Simulation summary

Compound	System	Functional	Result
the transition state of the gas-phase protolysis PtH2(MeCp)(CH3) + H2 → PtH3(MeCp) + CH4	singlet path	ωB97X-D3(BJ)	magnitude of the imaginary frequency 920 cm-1; Pt-H distance (additional bond between the two reactants) 1.66 Å; Pt-H Mayer bond order (additional bond between the two reactants) 0.37; total Hirshfeld charge on the first reactant's atoms -0.05 e
TS of the protolysis MoI4(g) + (CH3)2NNH2(g) → Mo(CH3N(CH3)NH)I3(g) + HI(g)	S = 1 pathway	ωB97X-D3(BJ)	magnitude of the imaginary frequency 21 cm-1; total Hirshfeld charge on the first reactant's atoms -0.42 e; net spin population on the first reactant's atoms 1.94